Calculated properties

| crystal | space group | case | method | remark | result |
|---|---|---|---|---|---|
| Mg2ScCd | #139 | - | r2SCAN-L | - | heat of formation -0.13 eV atom⁻¹ |
| BaVF6 | R-3m | - | HSE06 hybrid DFT | - | magnetic moment 0.12 Bohr magnetons per atom |
| ThNAt | #129 | ultrathin sheet, 1 ML | HSE06+D3(BJ) | - | average electron effective mass 0.47 m_0 |
| Zr6TiC7 | C2/m | Hf substituting for Zr (site 1 of 3), 1 in 18 | r2SCAN+SOC | doubtful: it includes the strain energy of another functional's geometry | substitutional energy -0.14 eV |
| Sr3As2P | #189 | - | HSE06 hybrid DFT | - | heat of formation -1.20 eV atom⁻¹ |
| SrY2Al9 | #166 | neutral Al vacancy (V_Al) (site 1 of 3), 48-atom host supercell, chemical potentials taken from the elemental phases | PET-OMat-S (machine-learned potential) | - | formation enthalpy 1.31 eV |
| BaHgSnS4 | Ama2 | Pb substituting for Ba, 1 in 4 | GGA-PBEsol | - | substitutional energy 3.87 eV |
| β-cobalt(II) pyroarsenate | - | - | HSE06 hybrid DFT | - | heat of formation -1.41 eV atom⁻¹ |
| ScCo2In | #123 | neutral Sc on the In site (Sc_In), 32-atom host supercell, chemical potentials taken from the elemental phases | DFT-LDA | doubtful: it includes the strain energy of another functional's geometry | formation enthalpy -0.47 eV |
| TiAg2(10-11) | #191 | 11.1 Å slab | r2SCAN meta-GGA | - | mean nearest-neighbour (NN) spacing 2.642 angstrom; film thickness (nucleus to nucleus) 9.615 angstrom; closest atom–atom distance 2.472 angstrom |
| RbAgPtF6 | #149 | - | GGA-PBEsol | - | incompressibility 22 GPa |
| TaCo2B4 | #71 | neutral interstitial O atom (O_i), supercell of 35 atoms | DFT-LDA | - | average DOS within approximately ±0.4 eV of the Fermi level 0.392 states/eV per atom |
| MgTi2Ga2 | #127 | - | GGA-PBEsol | - | average DOS within approximately ±0.2 eV of the Fermi level 0.656 states/eV per atom |
| orthorhombic lead monoxide | - | - | r2SCAN+D3(BJ) | - | average electron effective mass 0.34 m_0 |
| BaLaNiBiO6 | #8 | neutral Bi on the La site (Bi_La), supercell of 40 atoms | optB88-vdW | - | calculated ε(lowest unoccupied) − ε(highest occupied) 0.000 eV |
| Y6Zn5Sn | #12 | - | GGA-PBEsol | - | average DOS within approximately ±0.4 eV of the Fermi level 0.770 states/eV per atom |
| Ca2LaRh | Cmcm | - | vdW-DF3-opt1 | - | calculated VBM–CBM gap 0.00 eV |
| CoAgCu2(11-20) | #160 | 5.2 Å slab | r2SCAN meta-GGA | - | average DOS within approximately ±0.2 eV of the Fermi level 0.431 states/eV per atom; degree of spin polarisation around EF -23.75 %; maximum local spin moment 2.091 Bohr magnetons |
| CuBSe2(010) | #33 | 11.0 Å slab | N12-SX | - | IP 5.54 eV |
| Sn5Te7 | #164 | substitutional Bi on the Sn site (Bi_Sn) (site 2 of 3), sublattice concentration 1/15 | DFT-LDA | - | average DOS within approximately ±0.4 eV of the Fermi level 0.513 states/eV per atom |
| NbPd2Al | P4/mmm | Hg substituting for Al, 1 in 8 | MS-B86bl | doubtful: the average over energy may be far from the value at the Fermi level itself, and can even change the other way | average DOS within approximately ±0.4 eV of the Fermi level 0.603 states/eV per atom |
| Ni2AuZn | - | (100) thin film, thickness ≈ 8 Å, indices referred to the ordered cell, Cu substituted for the outermost Au | r2SCAN meta-GGA | doubtful: the cells may be in different spin or electronic states, so their differences needn't come from the stated change | WF 4.78 eV |
| D022 TaAl3 | I4/mmm | Li substituting for Ta, 1 in 9 | r2SCAN+D3(BJ)-ATM | - | substitutional energy 1.52 eV |
| BaYPt2P2 | P-3m1 | neutral Ba vacancy, 24-atom cell, from the pure elements | HSE06 hybrid DFT | doubtful: it includes the strain energy of another functional's geometry | formation enthalpy 3.98 eV |
| MgYCu | #12 | - | r2SCAN meta-GGA | - | average DOS within approximately ±0.4 eV of the Fermi level 0.680 states/eV per atom |
| Mn5Si3-type pentaniobium trisilicide | - | substitutional W on the Si site (W_Si), x_W = 8.33% | r2SCAN+SOC | - | average DOS within approximately ±0.4 eV of the Fermi level 0.610 states/eV per atom |
| MgZn3O4(100) | #63 | 7.8 Å slab | vdW-DF2 | doubtful: it includes the strain energy of another functional's geometry | surface formation energy 2.54 J/m2 |
| Y2Pd2In(100) | #127 | 15.3 Å slab | r2SCAN meta-GGA | - | mean nearest-neighbour (NN) spacing 2.854 angstrom; film thickness (nucleus to nucleus) 13.84 angstrom; closest atom–atom distance 2.791 angstrom |
| TiNiAl5 | R3m | Cd substituting for Al (site 5 of 5), 1 in 20 | r2SCAN meta-GGA | - | lattice parameter along the a axis 2.856 angstrom; unit cell dimension c 45.49 angstrom; average nearest-neighbor distance at the 12-coordinate dopant site 2.866 angstrom; ΔV_atom/V_atom 1.259 % |
| NbRhNi4 | #216 | neutral Rh on the Nb site (Rh_Nb), supercell of 24 atoms | GGA-PBEsol | doubtful: two programs disagree under PBEsol | net spin magnetization integrated over the cell 3.603 Bohr magnetons |
| Rh2AgZn3(110) | #123 | 8.6 Å slab | r2SCAN meta-GGA | - | average DOS within approximately ±0.2 eV of the Fermi level 0.395 states/eV per atom |
| NaAgV2O4F4 | #13 | neutral interstitial Cu atom (Cu_i), 48-atom host supercell, chemical potentials taken from the elemental phases | r2SCAN meta-GGA | - | formation enthalpy 1.22 eV |